Computed values

Within r²SCAN, a neutral vacant Y site in Y₄Fe₃B₆ (space group C2/m, no. 12) (site 4i at 0.44 0 0.23, Y-rich) is found to have an E_f of 2.2 eV.
Within r²SCAN, a neutral vacant Zn site in AgZnF₃ (space group R-3, no. 148) (Zn-rich) (remark: ends as Ag on Zn's site beside a vacancy of Ag) is found to have an E_f of 5.3 eV.